Computed values

We ran PBEsol on Cs2U2O6BrCl (Pm, monoclinic) and found that its ΔHf is -2.73 eV per atom. When Ca2PdAl3 (P63/mmc, hexagonal) is calculated with r²SCAN, the ΔHf is -0.60 eV per atom. We ran MACE-MPA-0 (machine-learned potential) on ScPdP (Pnma, orthorhombic) and found that its ΔHf is -1.24 eV per atom. We ran SevenNet-0 (machine-learned potential) on ZrAu (P4/nmm, tetragonal) and found that its ΔHf is -0.52 eV per atom. When KMgSbCl6 (P312) is calculated with WC, the ΔHf is -1.51 eV per atom. We ran PET-OMAD-S+D3(BJ) (machine-learned potential) on Cd4Se2STe (Cm, monoclinic) and found that its ΔHf is -0.45 eV per atom. We ran AM05 on ordered InP0.8As0.2 (I-4, tetragonal) (remark: doubtful: it includes the strain energy of another functional's geometry) and found that its ΔHf is -0.21 eV per atom. We ran vdW-DF-C09 on LuInSc2Tl4Se8 (C2/m) (remark: doubtful: it includes the strain energy of another functional's geometry) and found that its ΔHf is -1.16 eV per atom. When Fe12Ga2SiGe (I4/mmm, tetragonal) is calculated with r²SCAN (remark: doubtful: it includes the strain energy of another functional's geometry), the ΔHf is -0.07 eV per atom. When Pt6In8Si (R-3) is calculated with MS-B86bl, the ΔHf is -0.49 eV per atom. We ran PBEsol on CaFeSn3 (I4mm, tetragonal) and found that its ΔHf is -0.23 eV per atom. We ran PBEsol on Rh12Ti3Al (Fmm2) and found that its ΔHf is -0.52 eV per atom. We ran PET-OMat-S (machine-learned potential) on Ta2Te3 (P21/m) (remark: doubtful: it includes the strain energy of another functional's geometry) and found that its ΔHf is -0.30 eV per atom. We ran r²SCAN on IrRh2Co5 (I4/mmm, tetragonal) and found that its ΔHf is 0.01 eV per atom. We ran r²SCAN on chalcopyrite Ga0.5Al0.5As (I-42d, tetragonal) and found that its ΔHf is -0.54 eV per atom. When an atomically thin sheet of HfNb2Te6 (C2/m, monoclinic) (layer number N = 1) is calculated with rVV10, the ΔHf is -0.35 eV per atom. When Co6Ga4SnGe3 (C2, monoclinic) is calculated with r²SCAN, the ΔHf is -0.05 eV per atom. We ran HSE06 on BaPdSiGe2 (I4mm, tetragonal) (remark: doubtful: it includes the strain energy of another functional's geometry) and found that its ΔHf is -0.58 eV per atom. When Sr2AuN (P21/m, monoclinic) is calculated with PBEsol, the ΔHf is -0.65 eV per atom. We ran r²SCAN on VCrFeSi (F-43m, cubic) (remark: doubtful) and found that its ΔHf is -0.28 eV per atom. We ran r²SCAN on CsYbI3 (Pnma, orthorhombic) and found that its ΔHf is -1.93 eV per atom. When Hf8Ni4AsP3 (Cm, monoclinic) is calculated with HSE06, the ΔHf is -1.01 eV per atom. We ran r²SCAN-L on Sn2BiSbSe5 (Cm, monoclinic) (remark: doubtful: it includes the strain energy of another functional's geometry) and found that its ΔHf is -0.34 eV per atom. When TaCo (P63/mmc, hexagonal) is calculated with r²SCAN+rVV10, the ΔHf is -0.12 eV per atom.